BeCo2O4 (space group Pnma) by hybrid DFT (HSE06) -> calculated energy band gap 3.64 eV
BaBe13 (space group P-3) by DFT (r2SCAN) -> maximum atomic magnetic moment μ_max 0.05 μ_B, magnetization 0.01 T, absolute value of the spin polarization at E_F 9 %
LiGeB6 (space group Cmce) by DFT (PBEsol) -> volume per atom 9.0 A^3/atom
PtAlSn (space group F-43m), (110) slab by DFT (PBEsol) -> workfunction 4.67 eV